DFT results

formula; space group; case; theory; remark; result
wurtz-kesterite ZnAg₂SiS₄; -; Zn_Ag, Wyckoff position 2a (0.23, 0.32, 0.75); HSE06; -; "trap level E_t − E_v (0/+1) 2.91 eV; trap depth E_c − E_t (0/+1) 0.04 eV"
VTaSe₃; C2/m, #12; -; HSE06; -; theoretical band gap energy E_g of the free-standing monolayer 0.32 eV
monoclinic AgK₂F₄; -; (102̄) facet, outermost layer K, subsurface F and F; r2SCAN; -; surface energy per unit area 0.21 J m⁻²
ZrSr₂O₄; Pbam, #55; V_O, Wyckoff site 4g, x = 0.21, y = 0.05, z = 0; r2SCAN with HSE06 band edges; further charges may be stable; "N_unpaired (q = +2) 0.00; N_unpaired (q = +1) 1; N_unpaired (q = 0) 0.00"
hexagonal Li2O2; P63/mmc; Li and O on each other's sites, charge: 0; r2SCAN; ends as another defect, in which an exchanged atom lies far from the site that it was given; energy cost of swapping two nearby atoms 3.67 eV
BeNa₂B₂O₅; C2/c, #15; Al_Be; HSE06; -; "trap level E_t − E_v (0/+1) 6.00 eV; trap depth E_c − E_t (0/+1) 0.76 eV; trap level E_t − E_v (-1/0) 6.19 eV; trap depth E_c − E_t (-1/0) 0.57 eV"
B-Ta₂O₅; C2/c, #15; Ga_Ta; r2SCAN with HSE06 band edges; further charges may be stable; PL FWHM (300 K, electron capture, initial charge -1) 0.74 eV
ThNBr; P4/nmm, #129; Y_Th, in the growth environment that most promotes this defect; r2SCAN+rVV10 with HSE06 band edges; further charges may be stable; formation energy with the Fermi level at midgap 0.42 eV